r²SCAN+rVV10 predicts that spinel zinc gallate (100) has an electron affinity at the semilocal level of 3.65 eV and an ionization potential (semilocal DFT) of 6.85 eV.
DFT-r2SCAN predicts that tetragonal CaPd4As2 (space group P42/mnm) has a volumetric mass density of 8.43 g cm⁻³, a ΔE vs. competing phases of -6 meV atom⁻¹, a cohesive energy (E_coh) of 4.16 eV atom⁻¹ and a density of states at the Fermi level of 0.47 per eV per atom.
DFT-r2SCAN predicts that cubic TaSn (201) (space group P213) has a γ_surf of 1.45 J m⁻².
DFT-r2SCAN gives monoclinic OsSi17N24 (space group Pm) (no spin) a volumetric mass density of 3.76 g cm⁻³ and a cohesive energy (E_coh) of 5.93 eV atom⁻¹.
DFT-r2SCAN predicts that orthorhombic CaGe2B2O8 (space group Pnma) has a formation energy per atom of -2.40 eV atom⁻¹.
DFT-HSE06 predicts that monoclinic Hg2ZnTe3 (space group Cc) has a valence band complexity factor N_v*K* from HSE06 of 1.4, a minimum effective mass of holes over all directions at the HSE06 level of 0.41 m_e, a maximum effective mass of holes over all directions with the HSE06 hybrid functional of 0.48 m_e, a minimum vertical separation between the two highest valence bands near the VBM (HSE06) of 0.01 eV, an assured p-type complexity factor at the HSE06 level of 1.4 and an assured valence-band density of states effective mass at the HSE06 level of 0.56 m_e.
DFT-r2SCAN gives orthorhombic ScGa (010) (space group Cmcm) (remark: on (010), with the saddle 0.02 eV below the gas) a ΔE‡_diss from NH3(g) (r²SCAN) of 0.00 eV.
r²SCAN+U+rVV10 gives Pb5Zr5O14 (space group P1) a volumetric mass density of 7.84 g cm⁻³ and a ΔE vs. competing phases of 149 meV atom⁻¹.
DFT-r2SCAN predicts that orthorhombic Y6Pd2Zn (space group Immm) has a volumetric mass density of 5.73 g cm⁻³, a ΔE vs. competing phases of 17 meV atom⁻¹, a cohesive energy (E_coh) of 4.31 eV atom⁻¹ and a density of states at the Fermi level of 0.98 per eV per atom.
DFT-r2SCAN gives trigonal Hf2Ti3N4 (10-13) (space group P-3m1) a r2SCAN molecular adsorption energy of H2O of -0.78 eV.
r²SCAN+rVV10 gives orthorhombic Ca3Ag3Zn8 (space group Immm) a G of 30 GPa and a Young's modulus E of 78 GPa.
r²SCAN+rVV10 predicts that trigonal GaAlN2 (10-10) (space group P3m1) has an electron affinity at the semilocal level of 2.57 eV and an ionization potential (semilocal DFT) of 6.12 eV.